DFT results

Crystal & Space group & Theory & Surface formation energy [J m⁻²] \\
\hline
Ti₃PtC (100) & Imma & r2SCAN & 2.63 \\
U₂ScNi₉ (101̄4) & R3m & r2SCAN & 2.09 \\